DFT results

1. SrIrGa (Imma), no spin: r²SCAN formation energy -0.44 eV per atom
2. Ag3TaSe4 (I-42m, No. 121): GGA-PBE formation energy -0.33 eV per atom
3. CsNa2H3 (Immm): r²SCAN formation energy -0.27 eV per atom
4. NaLiSiS3 (Pna21): r2SCAN+rVV10 formation energy -1.17 eV per atom
5. (NO2)CoNF4 (P2/m, No. 10): r2SCAN+U+rVV10 formation energy -1.19 eV per atom
6. InTeF7 (P-1, No. 2): r2SCAN+rVV10 formation energy -2.46 eV per atom
7. ScBe2C2 (P-3m1, No. 164): GGA-PBE formation energy -0.26 eV per atom
8. K2NiF4-type dibarium stannate: GGA-PBE formation energy -2.34 eV per atom
9. Pd3Cl8 (C2/m, No. 12): r2SCAN+rVV10 formation energy -0.62 eV per atom
10. La3SbSe3 (R3c, No. 161): r2SCAN+rVV10 formation energy -2.12 eV per atom
11. Cr2TaO6 (P21): HSE06+D3 formation energy -2.43 eV per atom
12. RbLiSiP2 (Cmme, No. 67): r2SCAN+rVV10 formation energy -0.67 eV per atom
13. BaSrZr2O6 (Pmc2_1, No. 26): r²SCAN formation energy -3.58 eV per atom
14. indium monoarsenide (InAs) (R3m, No. 160): GGA-PBE formation energy -0.04 eV per atom; vs experiment: InAs (F-43m): formation enthalpy -58.6 kJ/mol (298 K)
15. YCoC (P42/mmc): GGA-PBE formation energy -0.34 eV per atom
16. LiEu3N2 (P-3m1, No. 164): r²SCAN formation energy -0.87 eV per atom